DFT results

| formula | space group | functional | result |
|---|---|---|---|
| Ni2Li6O7 | P-1 | r²SCAN+U shifted to the HSE06 gap | n∞ 2.60; ε_inf 6.75; refractive index at a wavelength of 589 nm 3.51; Δn (long-wavelength limit) 0.445; birefringence at a wavelength of 589 nm 1.599; optical absorption edge at 1 μm⁻¹ (direct transitions only) 2.09 eV |
| Sc7As2Te2 | Imm2 | r2SCAN | C_abs/V of a small sphere in water (400–700 nm) 16 μm²/μm³; C_abs/V of a small sphere in water (700–1350 nm) 9.2 μm²/μm³ |
| Cs2BaCdBi2 | Pmc21 | r²SCAN+rVV10 | Bader volume averaged over Cs sites 39.4 Å3; Bader volume averaged over Ba sites 30.7 Å3; Bader volume averaged over Cd sites 29.7 Å3; Bader volume averaged over Bi sites 52.7 Å3 |
| Rh2Nb5Ta4 | C2/m | r2SCAN | g(EF) 0.59 per eV per atom |
| In5Cu2Ba | Immm | r2SCAN | CIE L* 87; a* value -1; b* (CIELAB color) 3; colour coordinate C* (CIELAB) 3 |
| Al3PtPd2Hf3 | P-6 | r2SCAN | R(450 nm) 54 %; R(550 nm) 56 %; R(633 nm) 55 %; R(650 nm) 55 % |
| ZnRuCoY2 | Imm2 | r2SCAN | Y 4d partial density of states at the Fermi level per eV per Y atom 0.65; Co 3d partial density of states at the Fermi level per eV per Co atom 0.66; Ru 4d partial density of states at the Fermi level per eV per Ru atom 0.55; Zn 3d partial density of states at the Fermi level per eV per Zn atom 0.015 |
| MgZrTi | Cmcm | r2SCAN | slope of ln(magnetic moment) vs. ln(volume) 1.27; inverse volume compressibility 68.7 GPa |